Calculated properties

Compound & System & Method & Remark & Eigenvalue of A(²⁹Si) closest to zero [MHz] & ²⁹Si A-tensor principal component of second-largest magnitude [MHz] & ²⁹Si HF tensor principal value A$_{ii}$ (largest in magnitude) [MHz] \\
\hline
4H-SiC & H$_{\mathrm{i}}$–V$_{\mathrm{C}}$ center, 4H polytype, charge 0, spin 1/2, on the quasi-cubic site of C, about Cs symmetry, nucleus: Si with 4 C at 1.87 to 1.90 Å, 3.02 Å from the atom with the most spin, mean of 2 alike & HSE06 & the isotropic part lacks core polarization & -13.9 & -14.2 & -18.9 \\